We ran HSE06 ΔSCF on r2SCAN geometries on the Mg–Mg complex (MgC–MgC) in C (Fd3̄m) (charge -2, atom: Mg with 9 C at 1.82 to 2.11 Å and 1 Mg at 2.12 Å, part of the defect) (remark: such values missed their lab check, which had only other elements; one k-point can split like atoms by about 0.3 eV; the frozen core may make Mg's shifts 10 to 20% too large) and found that its Mg 2p XPS chemical shift vs. Mg on the C site (q = -2) is 2.88 eV.
We ran optB86b-vdW on r2SCAN geometries on Sc diffusion by exchange with a vacancy in Ni₂Al₃ (P3̄m1) (replacing aluminum, with an aluminum-site vacancy as its partner) (remark: not checked against measurements; an upper bound; activation energies built on it missed their lab check) and found that its migration barrier within the (001) plane is 1.25 eV, its Em (3D), upper bound is 1.59 eV and its peak energy of the highest impurity–vacancy exchange step, measured from the most strongly bound impurity–vacancy pair is 0.26 eV.
We ran TASK on interstitial hydrogen near the SiO₂-on-Si₀.₇₅Ge₀.₂₅(001) interface, Si₀.₇₅Ge₀.₂₅ strained to Si (on the a-SiO₂ side, 0.6 Å from interface 1, bonds to Si: 1 at charge +1, 1 at charge -1) (remark: one site in one model; one charge is only metastable; includes a wider rearrangement of the stack; its rebonding leaves an atom further out short of a bond; the same calculation in HSE06 missed its lab check) and found that its ε(0/-1) − E_VBM, Si₀.₇₅Ge₀.₂₅ is 0.88 eV.
When a Ga atom (with a share of the trapped electrons; neighbours O at 1.88, 1.96, 2.00 and 2.22 Å; nearest metal In at 2.86 Å; 1.57 Å from the defect) at an O vacancy with one H 2.1 Å away (charge -1; as H on metal; the missing O was bonded to 2 In and 1 Ga; the metals nearest to the vacant site are Ga at 1.6 Å, In at 2.0 Å, In at 2.2 Å, In at 3.7 Å and Ga at 3.7 Å) in non-crystalline In-Ga oxide of metal composition In:Ga = 1:1 is calculated with HSE06 on r2SCAN geometries (remark: such values missed their lab check; a learned potential made the glass; it may ionize in a larger cell; metals trap two of the electrons, and in HSE06 such forms are almost never as stable as charge +1), the ⁷¹Ga C_Q is -20.0 MHz and the asymmetry parameter of the nuclear quadrupole interaction is 0.71.
We ran r²SCAN on lithium in place of an ruthenium atom in amorphous Ru₄₆W₂₈N₂₆ (averaged over sites) (remark: a learned potential made the glass) and found that its Bader charge of Li is 0.84 e, its volume assigned to lithium by Bader partitioning of the charge density is 2.8 Å3, its local moment on the Li atom is 0 Bohr magnetons and its nearest-neighbor distance of Li is 1.94 angstrom.
We ran r²SCAN on substitutional Si on the Zn site (SiZn) in zinc blende ZnSe (F4̄3m) (charge state +2) and found that its shortest Si–Se distance around Si (×4) is 2.32 angstrom and its radial force constant kr between Si and each of its 4 nearest Se neighbours is 6.7 eV/Å².
We ran r²SCAN on an O atom (bonded to 1 Ga and 2 Zn; 3.92 Å from the defect) at interstitial H (charge -1; as a hydroxyl; nearest metals Zn at 2.2 Å, Zn at 2.4 Å, Zn at 2.5 Å, Zn at 2.6 Å and Zn at 2.7 Å) in non-crystalline Ga-Zn oxide of metal composition Ga:Zn = 1:2 (remark: such values missed their lab check; a learned potential made the glass; metals trap two of the electrons, and in HSE06 such forms are almost never as stable as charge +1; includes a lasting rearrangement of the glass) and found that its electric quadrupole coupling constant C_Q of the O-17 nucleus is 3.65 MHz and its asymmetry parameter of the nuclear quadrupole interaction is 0.86.
We ran r2SCAN molecular dynamics on the recoil ejection of H from the surface of α-cristobalite SiO₂(101) with 4.9 F per square nanometre, onto which 0.6 HF per square nanometre were added (outermost H coordinated to 1 O of the surface, one run after a 6.58 eV kick straight out along the normal, lateral cell area 1.63 nm², 0 K) and found that its height gained by the hydrogen atom after 1.6 fs is 0.53 angstrom, its height gained by the hydrogen atom after 3.65 fs is 1.04 angstrom, its height gained by the hydrogen atom after 6.97 fs is 1.55 angstrom, its height gained by the hydrogen atom after 11.71 fs is 2.03 angstrom and its height gained by the hydrogen atom after 17.71 fs is 2.51 angstrom.
When gaseous SiFClBr2 (name: dibromochlorofluorosilane) is calculated with G0W0@ωB97X-D3(BJ)//ωB97X-D3(BJ), the binding energy of occupied level 1 counted down from the HOMO, degenerate levels counted once is 11.3 eV, the binding energy of occupied level 2 counted down from the HOMO, degenerate levels counted once is 11.5 eV, the binding energy of occupied level 3 counted down from the HOMO, degenerate levels counted once is 11.8 eV, the binding energy of occupied level 4 counted down from the HOMO, degenerate levels counted once is 12.2 eV, the binding energy of occupied level 5 counted down from the HOMO, degenerate levels counted once is 12.7 eV and the binding energy of occupied level 6 counted down from the HOMO, degenerate levels counted once is 13.1 eV.
We ran LAK ΔSCF on r2SCAN geometries on an In atom (with a share of the trapped electrons; neighbours O at 2.13, 2.20, 2.29 and 2.32 Å; nearest metal Ga at 2.86 Å; 1.69 Å from the defect) at an O vacancy (charge 0; the missing O was bonded to 1 In and 2 Ga; nearest metals Ga at 1.4 Å, In at 1.7 Å, Ga at 2.6 Å, Ga at 3.5 Å and Ga at 3.5 Å) in non-crystalline In-Ga oxide of metal composition In:Ga = 1:5 (remark: not checked against measurements; a learned potential made the glass; includes a lasting rearrangement of the glass) and found that its XPS chemical shift ΔEb of the In 3d level relative to its mean in the defect-free film is -0.66 eV.
We ran r2SCAN on HSE06 geometries on the H–Si complex (Hᵢ–Si_Hf) in ordered Hf₀.₅Zr₀.₅O₂ (Pc) (polar orthorhombic phase, Hf and Zr in alternate (001) planes, charge 0, spin 1/2, about C1 symmetry, nucleus: O with 1 Si at 1.64 Å, 1 Hf at 2.21 Å and 1 Zr at 2.22 Å, 1.64 Å from the atom with the most spin) (remark: this charge is never the stable one; in a test radical the isotropic part was over 25% off the all-electron value) and found that its isotropic hyperfine parameter a for ¹⁷O is -59.0 MHz and its anisotropic ¹⁷O hyperfine coupling constant b (A∥ = a + 2b) is -12.5 MHz.
We ran r2SCAN+rVV10 + harmonic transition-state theory on rescaled rev-vdW-DF2 geometries and vibrations on out-diffusion of B toward the Si/Ti-terminated C54 TiSi₂(131) surface (axes a < b < c, 1.4 B atoms/nm², from its most stable site 2.15 to 4.3 Å deep to that up to 2.15 Å deep) (remark: not checked against measurements; the saddle leads to a state with a displaced host atom) and found that its log₁₀(k/s⁻¹) at 200 °C is 7.0, its log₁₀(k/s⁻¹) at 300 °C is 8.1 and its log₁₀(k/s⁻¹) at 400 °C is 8.9.